When In$_3$SeCl$_7$ in P3m1 is calculated with r2SCAN+rVV10, the volume is 26 Å³/atom.

When Ba$_2$PoI$_2$ in P$\bar{3}$m1 is calculated with r2SCAN shifted to the HSE06 gap with spin–orbit coupling, the calculated onset above band gap is 0.40 eV, the onset of direct absorption at 10 per μm is 3.22 eV, the direct absorption at 589 nm is 0.00 per μm and the efficiency of an ideal solar cell 0.5 μm thick by direct absorption is 4.5 %.